Ti2AlN (P63/mmc, #194), H bound to the Ti vacancy, H coordination: 1 Al + 2 Ti by r2SCAN+rVV10 on rescaled r2SCAN geometries (remark: not checked against measurements) → binding energy of interstitial H to the vacancy (positive if they attract, without zero-point energy) 0.39 eV, binding energy of interstitial H to the vacancy (positive if they attract, with zero-point energy from r2SCAN) 0.35 eV
RuTi (Pm-3m, #221), H bound to the Ti vacancy, H coordination: 2 Ru + 2 Ti by r2SCAN meta-GGA (remark: not checked against measurements; it has a very soft mode at the vacancy, so its vibrations are rough) → binding energy of interstitial H to the vacancy (positive if they attract, with zero-point energy) 0.99 eV
IrSi (Pnma), H trapped at a vacancy of Si, H next to 2 Ir by r2SCAN+rVV10 on rescaled r2SCAN geometries (remark: not checked against measurements) → binding energy of interstitial H to the vacancy (positive if they attract, without zero-point energy) 1.21 eV, binding energy of interstitial H to the vacancy (positive if they attract, with zero-point energy from r2SCAN) 1.16 eV
TiB2 (P6/mmm), H trapped at a vacancy of Ti, H next to 1 B by RPBE on rescaled r2SCAN geometries (remark: not checked against measurements) → binding energy of interstitial H to the vacancy (positive if they attract, without zero-point energy) 1.13 eV, binding energy of interstitial H to the vacancy (positive if they attract, with zero-point energy from r2SCAN) 1.18 eV
Ti2CN (I41/amd, #141), H bound to the Ti vacancy, nearest neighbors of H: 1 C by r2SCAN+rVV10 on rescaled r2SCAN geometries (remark: not checked against measurements) → binding energy of interstitial H to the vacancy (positive if they attract, without zero-point energy) 1.95 eV, binding energy of interstitial H to the vacancy (positive if they attract, with zero-point energy from r2SCAN) 2.01 eV
NbC (niobium carbide) (Fm-3m, #225), H bound to the Nb vacancy, nearest neighbors of H: 1 C by PBEsol on rescaled r2SCAN geometries (remark: not checked against measurements) → binding energy of interstitial H to the vacancy (positive if they attract, without zero-point energy) 1.98 eV, binding energy of interstitial H to the vacancy (positive if they attract, with zero-point energy from r2SCAN) 2.02 eV
RuO2 (ruthenium dioxide) (P42/mnm, #136), H bound to the Ru vacancy, nearest neighbors of H: 1 O by PBEsol on rescaled r2SCAN geometries (remark: not checked against measurements; run without spin, though r2SCAN would give the crystal moments; it has a very soft mode at the vacancy, so its vibrations are rough) → binding energy of interstitial H to the vacancy (positive if they attract, with zero-point energy from r2SCAN) 1.27 eV
TaC (tantalum carbide) (Fm-3m, #225), H bound to the C vacancy, nearest neighbors of H: 6 Ta by r2SCAN+rVV10 on rescaled r2SCAN geometries (remark: not checked against measurements) → binding energy of interstitial H to the vacancy (positive if they attract, without zero-point energy) 2.03 eV, binding energy of interstitial H to the vacancy (positive if they attract, with zero-point energy from r2SCAN) 2.22 eV
W2C (ditungsten carbide) (P-31m, #162), H bound to the W vacancy, H coordination: 3 W + 1 C by r2SCAN meta-GGA (remark: not checked against measurements) → binding energy of interstitial H to the vacancy (positive if they attract, without zero-point energy) 0.71 eV, binding energy of interstitial H to the vacancy (positive if they attract, with zero-point energy) 0.62 eV
TiSi2 (titanium disilicide) (Fddd, #70), H bound to the Ti vacancy, H coordination: 2 Si + 1 Ti by r2SCAN+rVV10 on rescaled r2SCAN geometries (remark: not checked against measurements) → binding energy of interstitial H to the vacancy (positive if they attract, without zero-point energy) 0.25 eV, binding energy of interstitial H to the vacancy (positive if they attract, with zero-point energy from r2SCAN) 0.29 eV
V (vanadium) (Im-3m, #229), H at a vacancy trap site, nearest neighbors of H: 5 V by r2SCAN meta-GGA (remark: run without spin, though r2SCAN would give the crystal moments) → binding energy of interstitial H to the vacancy (positive if they attract, without zero-point energy) 0.33 eV, binding energy of interstitial H to the vacancy (positive if they attract, with zero-point energy) 0.39 eV
ZrC (Fm-3m), H trapped at a vacancy of Zr, H next to 5 Zr, host C displaced off the lattice sites by PBEsol on rescaled r2SCAN geometries (remark: not checked against measurements; the lone vacancy reconstructs, with host C displaced off the lattice sites) → binding energy of interstitial H to the vacancy (positive if they attract, without zero-point energy) 1.65 eV, binding energy of interstitial H to the vacancy (positive if they attract, with zero-point energy from r2SCAN) 1.80 eV
Ta2N (ditantalum nitride) (P-31m, #162), H bound to the N vacancy, energetically most favorable N site, H adjacent to 6 Ta by PBEsol on rescaled r2SCAN geometries (remark: not checked against measurements) → binding energy of interstitial H to the vacancy (positive if they attract, without zero-point energy) 0.63 eV, binding energy of interstitial H to the vacancy (positive if they attract, with zero-point energy from r2SCAN) 0.62 eV
ZrB2 (zirconium diboride) (P6/mmm, #191), H bound to the Zr vacancy, nearest neighbors of H: 1 B by RPBE on rescaled r2SCAN geometries (remark: not checked against measurements) → binding energy of interstitial H to the vacancy (positive if they attract, without zero-point energy) 1.17 eV, binding energy of interstitial H to the vacancy (positive if they attract, with zero-point energy from r2SCAN) 1.21 eV
Ir (iridium) (Fm-3m, #225), H at a vacancy trap site, nearest neighbors of H: 3 Ir by r2SCAN+rVV10 on rescaled r2SCAN geometries → binding energy of interstitial H to the vacancy (positive if they attract, without zero-point energy) 1.01 eV, binding energy of interstitial H to the vacancy (positive if they attract, with zero-point energy from r2SCAN) 0.92 eV
VN (P-6m2), H trapped at a vacancy of N, H next to 6 V and 8 N by r2SCAN+rVV10 on rescaled r2SCAN geometries (remark: not checked against measurements) → binding energy of interstitial H to the vacancy (positive if they attract, without zero-point energy) 0.98 eV, binding energy of interstitial H to the vacancy (positive if they attract, with zero-point energy from r2SCAN) 1.11 eV
Re (rhenium) (P63/mmc, #194), H at a vacancy trap site, nearest neighbors of H: 3 Re by r2SCAN meta-GGA → binding energy of interstitial H to the vacancy (positive if they attract, without zero-point energy) 0.41 eV, binding energy of interstitial H to the vacancy (positive if they attract, with zero-point energy) 0.38 eV
HfN (hafnium nitride) (Fm-3m, #225), H bound to the N vacancy, nearest neighbors of H: 6 Hf by r2SCAN meta-GGA (remark: not checked against measurements) → binding energy of interstitial H to the vacancy (positive if they attract, without zero-point energy) 1.66 eV, binding energy of interstitial H to the vacancy (positive if they attract, with zero-point energy) 1.80 eV
ZrSi2 (zirconium disilicide) (Cmcm, #63), H bound to the Zr vacancy, H coordination: 1 Si + 1 Zr by RPBE on rescaled r2SCAN geometries (remark: not checked against measurements; it has a very soft mode at the vacancy, so its vibrations are rough) → binding energy of interstitial H to the vacancy (positive if they attract, with zero-point energy from r2SCAN) 0.50 eV
Ta2AlC (P63/mmc), H trapped at a vacancy of Ta, H next to 1 Al and 2 Ta by r2SCAN+rVV10 on rescaled r2SCAN geometries (remark: not checked against measurements) → binding energy of interstitial H to the vacancy (positive if they attract, without zero-point energy) 0.42 eV, binding energy of interstitial H to the vacancy (positive if they attract, with zero-point energy from r2SCAN) 0.35 eV
WC (P-6m2), H trapped at a vacancy of W, H next to 1 C by PBEsol on rescaled r2SCAN geometries (remark: not checked against measurements) → binding energy of interstitial H to the vacancy (positive if they attract, without zero-point energy) 0.99 eV, binding energy of interstitial H to the vacancy (positive if they attract, with zero-point energy from r2SCAN) 1.02 eV
Nb2N (diniobium nitride) (P-31m, #162), H bound to the N vacancy, energetically most favorable N site, H adjacent to 6 Nb by RPBE on rescaled r2SCAN geometries (remark: not checked against measurements) → binding energy of interstitial H to the vacancy (positive if they attract, without zero-point energy) 0.57 eV, binding energy of interstitial H to the vacancy (positive if they attract, with zero-point energy from r2SCAN) 0.56 eV
NiAl (nickel monoaluminide) (Pm-3m, #221), H bound to the Ni vacancy, nearest neighbors of H: 1 Ni by RPBE on rescaled r2SCAN geometries (remark: not checked against measurements) → binding energy of interstitial H to the vacancy (positive if they attract, without zero-point energy) 0.34 eV, binding energy of interstitial H to the vacancy (positive if they attract, with zero-point energy from r2SCAN) 0.34 eV